| Formula | System | Theory | Remark | Result |
|---|---|---|---|---|
| reaction Co(Me-amd)2* → Co(CH3NC(CH2)NCH3)(Me-amd)* + H* on Si-terminated CoSi2(111) precovered with 2.7 N(CH3)2 per nm² | 1.49 nm² cell, Me-amd: N,N'-dimethylacetamidinate | harmonic transition-state theory on rev-vdW-DF2 | this method missed its lab check on clean surfaces' barriers; may be too fast, as any rise to the separated fragments isn't counted | common logarithm of the reaction probability per surface collision from the gas phase at 300 °C, layer blocking not included 0.0 |
| the reaction HCHO* → HCO* + H* on Mo(110) precovered with 2.3 (Cp) per nm² | 1.75 nm² cell | harmonic transition-state theory on rev-vdW-DF2 | this method missed its lab check on clean surfaces' barriers; any barrier to entering the layer is left out | common logarithm of the reaction probability per surface collision from the gas phase at 300 °C, layer blocking not included 0.0 |
| the reaction WOCl4* → WCl4* + O* on Si-terminated tetragonal WSi2(112) precovered with 5.6 I per nm² | 1.24 nm² cell | harmonic transition-state theory on optB88-vdW//rev-vdW-DF2 | the same calculation in rev-vdW-DF2 missed its lab check on clean surfaces' barriers; the layer has a lower arrangement that the search missed; the barrier may be too high, as the path starts above the reactants' lowest state; the surface itself rearranges; the layer rearranges into a higher form than its reference, and a lower one may exist; may include a further rebuilding of the surface; may be too fast, as any rise to the separated fragments isn't counted | common logarithm of the reaction probability per surface collision from the gas phase at 300 °C, layer blocking not included -7.8 |
| dissociation of adsorbed SiHCl₃ into adsorbed SiHCl₂ and Cl on the F-covered, Si-terminated TaSi₂(101̄2) surface (15.7 F nm⁻²) | surface cell area 1.53 nm² | harmonic transition-state theory on optB88-vdW//rev-vdW-DF2 | the same calculation in rev-vdW-DF2 missed its lab check on clean surfaces' barriers; the layer has a lower arrangement that the search missed; the surface itself rearranges; counts from the reactant's rearranged layer; the top may be too high, as its layer is in a higher form than the reactant's; the search may have missed a lower arrangement of the layer; may include a further rebuilding of the surface; further bonds break past the saddle | common logarithm of the reaction probability per surface collision from the gas phase at 300 °C, layer blocking not included -21.8 |
| AlI* dissociation to Al* + I* on P-precovered (7.9 nm⁻²) Al/Rh-terminated RhAl(110) | surface cell area 1.01 nm² | harmonic transition-state theory on rev-vdW-DF2 | this method missed its lab check on clean surfaces' barriers; the layer has a lower arrangement that the search missed; the surface itself rearranges; counts from the reactant's rearranged layer; the search may have missed a lower arrangement of the layer | log₁₀ of the surface reaction probability per collision from the gas phase at 300 °C 0.0 |
| reaction HCOOH* → HCO* + OH* on Ru(0001) precovered with 1.3 hfac per nm² | 1.59 nm² cell, hfac: hexafluoroacetylacetonate | harmonic transition-state theory on r2SCAN+rVV10//rev-vdW-DF2 | the same calculation in rev-vdW-DF2 missed its lab check on clean surfaces' barriers; any barrier to entering the layer is left out | common logarithm of the reaction probability per surface collision from the gas phase at 300 °C, layer blocking not included 0.0 |
| elementary step SiCl₄* → SiCl₃* + Cl* on the Si termination of tetragonal MoSi₂(112) at 5.6 nm⁻² I precoverage | surface cell area 1.24 nm² | harmonic transition-state theory on optB88-vdW//rev-vdW-DF2 | the same calculation in rev-vdW-DF2 missed its lab check on clean surfaces' barriers; the barrier may be too high, as the path starts above the reactants' lowest state; the surface itself rearranges; the layer rearranges into a higher form than its reference, and a lower one may exist; the search may have missed a lower arrangement of the layer; may be too fast, as any rise to the separated fragments isn't counted | common logarithm of the reaction probability per surface collision from the gas phase at 300 °C, layer blocking not included -19.3 |
| AlCl₃* → AlCl₂* + Cl* on a NiAl(110) slab (Al/Ni-terminated) with a preadsorbed Cp coverage of 3.7 nm⁻² | surface cell area 1.64 nm² | harmonic transition-state theory on optB88-vdW//rev-vdW-DF2 | the same calculation in rev-vdW-DF2 missed its lab check on clean surfaces' barriers; the saddle has no imaginary mode on a rigid slab; any barrier to entering the layer is left out; may be too fast, as any rise to the separated fragments isn't counted | common logarithm of the reaction probability per surface collision from the gas phase at 300 °C, layer blocking not included -5.1 |
| reaction Cu(hfac)(cod)* → Cu(CF3C(O)CC(CF3)O)(cod)* + H* on Al-terminated θ-CuAl2(001) precovered with 3.8 C2H5 per nm² | 1.83 nm² cell, cod: 1,5-cyclooctadiene, hfac: hexafluoroacetylacetonate | harmonic transition-state theory on RPBE//rev-vdW-DF2 | the surface itself rearranges; the layer rearranges into a higher form than its reference, and a lower one may exist; may be too fast, as any rise to the separated fragments isn't counted | common logarithm of the reaction probability per surface collision from the gas phase at 300 °C, layer blocking not included -39.7 |
| reaction ScCp3* → Sc(cyclo[CCHCHCHCH])Cp2* + H* on Al/Sc-terminated Al3Sc(111) precovered with 3.4 C2H5 per nm² | surface cell area 2.03 nm² | harmonic transition-state theory on RPBE//rev-vdW-DF2 | the surface itself rearranges; the layer rearranges into a higher form than its reference, and a lower one may exist; any barrier to entering the layer is left out; may be too fast, as any rise to the separated fragments isn't counted | common logarithm of the reaction probability per surface collision from the gas phase at 300 °C, layer blocking not included -22.6 |
| reaction SiH3Cl* → SiH2Cl* + H* on Si-terminated C54-TiSi2(111) precovered with 3.9 (Cp) per nm² | surface cell area 1.82 nm² | harmonic transition-state theory on RPBE//rev-vdW-DF2 | the layer has a lower arrangement that the search missed; the barrier may be too high, as the path starts above the reactants' lowest state; the path may rise further; only an estimate, as no saddle converged | common logarithm of the reaction probability per surface collision from the gas phase at 300 °C, layer blocking not included -16.0 |
| reaction Ir(cod)(Cp)* → Ir(cyclo[CCHCHCHCH])(cod)* + H* on Ir(111) precovered with 1.2 (Cp) per nm² | 1.61 nm² cell, cod: 1,5-cyclooctadiene | harmonic transition-state theory on r2SCAN+rVV10//rev-vdW-DF2 | the same calculation in rev-vdW-DF2 missed its lab check on clean surfaces' barriers; any barrier to entering the layer is left out; may be too fast, as any rise to the separated fragments isn't counted | common logarithm of the reaction probability per surface collision from the gas phase at 300 °C, layer blocking not included 0.0 |
| reaction Ru(chd)(CO)3* → Ru(cyclo[CH2CHCHCHCHCH])(CO)3* + H* on Al-terminated RuAl(100) precovered with 4.3 C2H5 per nm² | 1.61 nm² cell, chd: 1,3-cyclohexadiene | harmonic transition-state theory on RPBE//rev-vdW-DF2 | the barrier may be too high, as the path starts above the reactants' lowest state; no saddle was found on the path; may be too fast, as any rise to the separated fragments isn't counted | common logarithm of the reaction probability per surface collision from the gas phase at 300 °C, layer blocking not included -43.4 |
| the reaction Rh(acac)(CO)2* → Rh(CH3C(O)CHC(CH2)O)(CO)2* + H* on Rh(111) precovered with 6.4 CH3 per nm² | 1.57 nm² cell, acac: acetylacetonate | harmonic transition-state theory on rev-vdW-DF2 | this method missed its lab check on clean surfaces' barriers; the barrier may be too high, as the path starts above the reactants' lowest state; any barrier to entering the layer is left out; may be too fast, as any rise to the separated fragments isn't counted | common logarithm of the reaction probability per surface collision from the gas phase at 300 °C, layer blocking not included 0.0 |
| Al(CH₃)₂Cl* → Al(CH₃)₂* + Cl* step on Al-terminated Al₃Ta(110) at a CH₃O precoverage of 8.6 nm⁻² | surface cell area 1.4 nm² | harmonic transition-state theory on r2SCAN+rVV10//rev-vdW-DF2 | the same calculation in rev-vdW-DF2 missed its lab check on clean surfaces' barriers; the layer has a lower arrangement that the search missed; the saddle has no imaginary mode on a rigid slab; the surface itself rearranges; the layer rearranges into a higher form than its reference, and a lower one may exist; may be too fast, as any rise to the separated fragments isn't counted | common logarithm of the reaction probability per surface collision from the gas phase at 300 °C, layer blocking not included -21.6 |
| the reaction SiH4* → SiH3* + H* on Co/Si-terminated CoSi(100) precovered with 3.2 Me-amd per nm² | 1.56 nm² cell, Me-amd: N,N'-dimethylacetamidinate | harmonic transition-state theory on optB88-vdW//rev-vdW-DF2 | the same calculation in rev-vdW-DF2 missed its lab check on clean surfaces' barriers; the layer has a lower arrangement that the search missed | common logarithm of the reaction probability per surface collision from the gas phase at 300 °C, layer blocking not included -0.1 |
| dissociation of adsorbed NbF₅ into adsorbed NbF₄ and F on the H-covered, Si-terminated NbSi₂(101̄2) surface (9.8 H nm⁻²) | surface cell area 1.53 nm² | harmonic transition-state theory on rev-vdW-DF2 | this method missed its lab check on clean surfaces' barriers; the layer rearranges into a higher form than its reference, and a lower one may exist; may be too fast, as any rise to the separated fragments isn't counted | common logarithm of the reaction probability per surface collision from the gas phase at 300 °C, layer blocking not included -4.1 |
| Pt(CH₃)₂(CO)₂* → Pt(CH₂)(CH₃)(CO)₂* + H* on Si-terminated PtSi(011) (b < a < c) with 17.7 Pt nm⁻² preadsorbed | surface cell area 1.58 nm² | harmonic transition-state theory on optB88-vdW//rev-vdW-DF2 | the same calculation in rev-vdW-DF2 missed its lab check on clean surfaces' barriers; the surface itself rearranges; only an estimate, as no saddle converged; may be too fast, as any rise to the separated fragments isn't counted | log₁₀ of the surface reaction probability per collision from the gas phase at 300 °C 0.0 |
| the reaction SiH2I2* → SiH2I* + I* on Si-terminated IrSi(011) (axes b < a < c) precovered with 5.1 F per nm² | 1.57 nm² cell | harmonic transition-state theory on r2SCAN+rVV10//rev-vdW-DF2 | the same calculation in rev-vdW-DF2 missed its lab check on clean surfaces' barriers; any barrier to entering the layer is left out | common logarithm of the reaction probability per surface collision from the gas phase at 300 °C, layer blocking not included -1.3 |
| Si₂H₆* → SiH₃SiH₂* + H* step on Si-terminated Mo₃Si(110) at a CO precoverage of 3.0 nm⁻² | surface cell area 1.35 nm² | harmonic transition-state theory on optB88-vdW//rev-vdW-DF2 | the same calculation in rev-vdW-DF2 missed its lab check on clean surfaces' barriers; the saddle has no imaginary mode on a rigid slab | common logarithm of the reaction probability per surface collision from the gas phase at 300 °C, layer blocking not included 0.0 |
| reaction NiCp(NO)* → Ni(Cp)* + NO* on Ni/Si-terminated NiSi(111) precovered with 2.6 Si per nm² | surface cell area 1.16 nm² | harmonic transition-state theory on rev-vdW-DF2 | this method missed its lab check on clean surfaces' barriers; may be too fast, as any rise to the separated fragments isn't counted | log₁₀ of the surface reaction probability per collision from the gas phase at 300 °C 0.0 |
| reaction Ni(CO)4* → Ni(CO)3* + CO* on Ni-terminated δ-Ni2Si(100) (axes b < a < c) precovered with 4.8 I per nm² | surface cell area 1.05 nm² | harmonic transition-state theory on r2SCAN+rVV10//rev-vdW-DF2 | the same calculation in rev-vdW-DF2 missed its lab check on clean surfaces' barriers; the saddle has no imaginary mode on a rigid slab; the layer rearranges into a higher form than its reference, and a lower one may exist; may be too fast, as any rise to the separated fragments isn't counted | common logarithm of the reaction probability per surface collision from the gas phase at 300 °C, layer blocking not included 0.0 |